Simulation summary

SCAN run on delafossite copper indium oxide, Mn-on-In substitution, 1-in-7 replacement finished: net spin magnetization integrated over the cell = 4 μ_B, largest atomic spin magnetic moment = 3.954 μ_B